DFT results

HSE06 on r2SCAN geometries gives an O atom (bonded to 1 In, 1 Ga and 2 Zn at 1.87 to 2.18 Å) in amorphous InGaZnO4 (a-InGaZnO4) (quenched structure 5, no defects) (remark: such values missed their lab check; a learned potential made the glass) a ¹⁷O quadrupole coupling C_Q (eQV_zz/h) of -1.82 MHz.
PBEsol predicts that cation-deficient wurtzite Zn0.67Mg0.33O with 2.08% of cation sites vacant to compensate Y on 4.17% of cation sites (cell and ions relaxed to zero stress, single Zn29Mg16Y2O48 SQS cell) (remark: not checked against measurements) has a √(C_33^D/ρ) of 6.33 km s⁻¹.